First-principles data

indium(I) tetrafluoroborate (space group F4̄3m) was studied in r2SCAN+rVV10, where its calculated bandgap energy equals 4.6 eV.

K2SiP2 (space group Ibam) was studied in r2SCAN+rVV10, where its calculated Kane energy EP of the lowest direct interband transition equals 0.47 eV.

Tl₂Cu₂HfTe₄ (space group C2/m) was studied in HSE06, where its calculated bandgap energy equals 0.4 eV.

Hf₅H₃ (space group R3̄m) was studied in r2SCAN, where its magnetization M equals 0.0 μ_B/atom.

Within HSE06 with spin-orbit coupling, CdGe₅Te₆ (space group P3m1) is found to have an offset of the lowest direct bandgap above the fundamental bandgap (HSE06 hybrid functional with spin–orbit interaction) of 0.07 eV and a HSE06 band gap reduction due to spin-orbit coupling of 0.20 eV.

ZrOSe (space group P213) was studied in r2SCAN+rVV10, where its magnetization M equals 0.0 μ_B/atom.

TlBi₃O₄Cl₂ (space group Amm2) was studied in HSE06, where its calculated bandgap energy equals 2.6 eV.

Within a learned potential, which relaxed it where DFT didn't, CaPtH3 (space group Pm-3m) is found to have a MLIP-relaxed volume of 10.06 Å³/atom, a formation energy (MLIP relaxation, no DFT) of -0.501 eV per atom and a MLIP hull distance at the MLIP-optimized geometry of 53 meV atom⁻¹.

MoTcAl₂Si₂ (space group P4mm) was studied in r2SCAN, where its ΔEf equals -0.5 eV per atom.

LiSnP (space group R3m) was studied in r2SCAN, where its ΔEf equals -0.4 eV per atom.

WTeO₅ (space group P2₁) (spin polarisation off) was studied in r2SCAN+rVV10, where its ΔEf equals -1.8 eV per atom.

Within isotropic Eliashberg theory in PBEsol, hexagonal molybdenum phosphide is found to have a superconducting transition temperature from isotropic Eliashberg theory of 0.0 K.